Calculated properties

| formula | space group | case | method | strain energy [meV atom⁻¹] | avg. in-plane stress (+ = tension) [GPa] |
|---|---|---|---|---|---|
| SnSi2 | I41/amd | +1.6% biaxial strain in the (110) plane | GFN1-xTB (tight binding) | 3.830 | 1.517 |
| orthorhombic Cs<sub>2</sub>Pd<sub>2</sub>PtSe<sub>4</sub> | No. 69 | +1.5% biaxial strain in the (010) plane | GGA-PBEsol | 1.189 | 0.438 |
| trirutile-type MgBi<sub>2</sub>O<sub>6</sub> | - | -1% biaxial strain in the (001) plane | AM05 | 1.908 | -2.088 |
| orthorhombic Al<sub>3</sub>As<sub>2</sub>Sb | No. 44 | +1.5% biaxial strain in the (010) plane | PET-OMat-S (machine-learned potential) | 4.551 | 1.863 |